PBEsol gives C diffusion along the coincidence interface of Cu(001) with TiN(001) (matched at 13:9 surface cells, rotated by 33.7°, TiN strained by 1.5% and 1.5%) (remark: the same calculation in r2SCAN missed its lab check; an idealized interface) an activation energy for migration of interstitial C along [110] of 1.18 eV and an activation energy for migration of interstitial C along [1̄10] of 1.18 eV.